Simulation summary

Formula	Symmetry	Functional	Calculated band gap [eV]	measured
defect chalcopyrite Ga2ZnSe4	I-4	G0W0 with spin-orbit coupling	2.76	band gap 2.2 eV (defect chalcopyrite, 298 K, approximate)
SnBa4S5	R-3m	HSE06	2.04	-